1. ordered Hf₀.₅Zr₀.₅O₂ (#2), potassium substitutional on zirconium, ordered alloy: HSE06 minimum K–O interatomic distance in charge state -3 2.32 Å, K dopant offset from the lattice site at q = -3 0.11 Å